Calculated properties

ordered Ta0.625Nb0.375N (Amm2, #38) was studied in r2SCAN+SOC, where its calculated band gap equals 0.00 eV.
Within DFT-HSE06, CsRbAgP (P21/m) is found to have a calculated band gap of 1.73 eV.